Simulation summary

Task: estimate the rev-vdW-DF2 result for the reaction MoO2Cl2* → MoO2Cl* + Cl* on Mo(110) precovered with 5.3 H per nm² (1.12 nm² cell) (remark: this method missed its lab check on clean surfaces' barriers).
Answer: Ea,app (from the gas-phase reactant) -4.45 eV and change in apparent activation energy relative to the clean surface, both measured from the gas phase 0.03 eV

Q: What does RPBE//rev-vdW-DF2 give for SiCl₃CH₃* → CH₃* + SiCl₃* on Si-terminated tetragonal MoSi₂(112) (remark: a lower path, on which other bonds change too, may exist)?
A: The Ea,app (from the gas-phase reactant) is 2.17 eV.

Q: What does r²SCAN+rVV10//rev-vdW-DF2 give for the reaction Ru(acac)2(CO)2* → Ru(acac)2(CO)* + CO* on Ru(0001) precovered with 1.9 acac per nm² (1.59 nm² cell, acac: acetylacetonate) (remark: the same calculation in rev-vdW-DF2 missed its lab check on clean surfaces' barriers; the saddle has no imaginary mode on a rigid slab; any barrier to entering the layer is left out)?
A: The Ea,app (from the gas-phase reactant) is -2.34 eV.

Task: estimate the rev-vdW-DF2 result for the reaction Rh(acac)3* → Rh(CH3C(O)CHC(CH2)O)(acac)2* + H* on Rh(111) precovered with 23.5 B per nm² (1.57 nm² cell, acac: acetylacetonate) (remark: this method missed its lab check on clean surfaces' barriers; the layer has a lower arrangement that the search missed; the surface itself rearranges; the search may have missed a lower arrangement of the layer).
Answer: Ea,app (from the gas-phase reactant) -0.66 eV

Q: What does RPBE//rev-vdW-DF2 give for the reaction SiBr2Cl2* → SiBrCl2* + Br* on Si-terminated NbSi2(10-12)?
A: The Ea,app (from the gas-phase reactant) is 0.83 eV.

Task: estimate the RPBE//rev-vdW-DF2 result for the reaction AlH3(N(CH3)3)* → AlH3* + N(CH3)3* on Ir(111) precovered with 11.6 Al per nm² (1.03 nm² cell) (remark: the barrier may be too high, as the path starts above the reactants' lowest state; the saddle has no imaginary mode on a rigid slab; the search may have missed a lower arrangement of the layer).
Answer: Ea,app (from the gas-phase reactant) -0.13 eV

Q: What does RPBE//rev-vdW-DF2 give for the reaction Al(CH3CH(CH2)CH3)3* → Al(CH3CH(CH2)CH3)2* + CH3CH(CH2)CH3* on Al-terminated Al3Ta(110)?
A: The Ea,app (from the gas-phase reactant) is 0.52 eV.

Task: estimate the r²SCAN+rVV10//rev-vdW-DF2 result for the TiSi₂(131) surface step HCN(ad) → CN(ad) + H(ad) (Strukturbericht C54, Si/Ti-terminated, cell edges a < b < c) (remark: the same calculation in rev-vdW-DF2 missed its lab check).
Answer: Ea,app (from the gas-phase reactant) -1.45 eV

Task: estimate the RPBE//rev-vdW-DF2 result for the reaction C2H6* → 2 CH3* on Si-terminated MnP-type RhSi(011) (axes b < a < c).
Answer: Ea,app (from the gas-phase reactant) 2.34 eV

Task: estimate the optB88-vdW//rev-vdW-DF2 result for the bond scission step H₂O* → OH* + H* on the Al/Ni-terminated (110) facet of NiAl at an initial coverage of 10.7 O* per nm² (surface cell area 0.94 nm²) (remark: the same calculation in rev-vdW-DF2 missed its lab check on clean surfaces' barriers; the barrier may be too high, as the path starts above the reactants' lowest state; the surface itself rearranges; any barrier to entering the layer is left out).
Answer: Ea,app (from the gas-phase reactant) -0.09 eV

Task: estimate the RPBE//rev-vdW-DF2 result for CH₃CH(CH₃)O group transfer from adsorbed Al(CH₃CH(CH₃)O)(C₂H₅)₂ to the Al-terminated Al₃Ti(110) surface leaving adsorbed Al(C₂H₅)₂ (remark: only an estimate, as no saddle converged; a reactant or product has no intact minimum).
Answer: Ea,app (from the gas-phase reactant) 0.18 eV

Q: What does RPBE//rev-vdW-DF2 give for the reaction Al(CH3CH(CH2)CH3)3* → Al(CH3CH(CH2)CH3)2* + CH3CH(CH2)CH3* on Al-terminated θ-CuAl2(001) precovered with 1.6 dmap per nm² (1.83 nm² cell, dmap: 1-dimethylamino-2-propoxide) (remark: the surface itself rearranges; the layer rearranges into a higher form than its reference, and a lower one may exist)?
A: The Ea,app (from the gas-phase reactant) is 2.01 eV.

Q: What does RPBE//rev-vdW-DF2 give for the reaction SiHCl3* → SiCl3* + H* on Si-terminated CoSi2(111) precovered with 9.0 Cl per nm² (1.12 nm² cell) (remark: the barrier may be too high, as the path starts above the reactants' lowest state; the surface itself rearranges; the layer rearranges into a higher form than its reference, and a lower one may exist; may include a further rebuilding of the surface)?
A: The Ea,app (from the gas-phase reactant) is 4.48 eV and the change in apparent activation energy relative to the clean surface, both measured from the gas phase is 3.54 eV.

Q: What does r²SCAN+rVV10//rev-vdW-DF2 give for the reaction AlH2(EtCp)* → AlH2* + (EtCp)* on Al/Ir-terminated IrAl(110) (remark: the same calculation in rev-vdW-DF2 missed its lab check; the path may rise further; only an estimate, as no saddle converged)?
A: The Ea,app (from the gas-phase reactant) is -3.81 eV.

Q: What does RPBE//rev-vdW-DF2 give for the H-transfer step from adsorbed CH₃C(CH₂)CH₃ to the Cu(111) surface, CH₃C(CH₂)CH₃* → CH₃C(CH₂)CH₂* + H*?
A: The Ea,app (from the gas-phase reactant) is 1.69 eV.

Task: estimate the optB88-vdW//rev-vdW-DF2 result for N₂H₄* → NH₂NH* + H* on Hf/N-terminated HfN(100) (remark: the same calculation in rev-vdW-DF2 missed its lab check; the barrier may be too low, as DFT didn't follow the whole path).
Answer: Ea,app (from the gas-phase reactant) -0.79 eV

Q: What does RPBE//rev-vdW-DF2 give for the reaction SiCl3F* → SiCl3* + F* on Ru/Si-terminated CsCl-type RuSi(110) (remark: the path may rise further; only an estimate, as no saddle converged)?
A: The Ea,app (from the gas-phase reactant) is 1.64 eV.